Computed values

With RPBE at r²SCAN's lattice, we obtain for the phosphorus-aluminum pair (P_Si–Al_Si) in sinoite (disilicon dinitride oxide) (q = 0, point group C1) a phosphorus–oxygen bond distance in the defect center of 1.535 Å.